Within r²SCAN, the Mo_Zr defect (next to 6 Au and 4 Pt) in tetragonal Zr2PtAu3 in P4mm, tetragonal (1 out of 8) is found to have a substitution energy E_sub of 3.32 eV.